First-principles data

We ran r2SCAN on CsK2Sc(PO4)2 [P-3m1] and found that its distance to the next valence band is 0.00 eV.

We ran r2SCAN on intermetallic Ni12Zn3Ga [No. 123] and found that its magnetisation is 0.35 T and its spin polarisation at Fermi level is -60 %.

We ran r2SCAN on intermetallic Ta3CoRu2 [No. 65] and found that its mean Bader charge (Ta) is 1.08 e, its mean Bader charge (Co) is -0.68 e and its mean Bader charge (Ru) is -1.27 e.

When intermetallic ScHfCu4 [No. 216] is calculated with r2SCAN, the electrons per atom (filled shells, Sc 3d) is 1.9, the band centre from the Fermi level (filled shells, Sc 3d) is -2.16 eV, the electrons per atom (filled shells, Hf 5d) is 3.3, the band centre from the Fermi level (filled shells, Hf 5d) is -2.22 eV, the electrons per atom (filled shells, Cu 3d) is 9.7 and the band centre from the Fermi level (filled shells, Cu 3d) is -3.34 eV.

When intermetallic ZnGa2 [No. 139] is calculated with r2SCAN, the nearest neighbours (Zn–Ga) is 2.81 Å.

We ran r2SCAN on Sr2Am(PO4)2 [R-3m] and found that its energy above hull is 32 meV/atom, its cohesive energy is 5.78 eV/atom, its density is 6.01 g/cm³ and its formation energy with spin-orbit coupling is -3.036 eV/atom.

We ran r2SCAN on samarium rhodium germanide (SmRhGe) [No. 62] and found that its interband ε2 (0.5 eV) is 37, its interband ε2 (0.75 eV) is 42, its interband ε2 (1 eV) is 32, its interband ε2 (1.25 eV) is 24, its interband ε2 (1.5 eV) is 18 and its interband ε2 (2 eV) is 16.

We ran r2SCAN on intermetallic Sc5ZrCo4 [No. 123] and found that its nearest neighbours (Sc–Co) is 2.68 Å and its nearest neighbours (Zr–Zr) is 3.16 Å.